First-principles data

formula	space group	method	result
Hf2CN4	P-3m1	GLLB-SC	conduction-band effective mass 0.90 m0
K5AuBi2	R-3m	LDA (VWN)	calculated bandgap energy 0.15 eV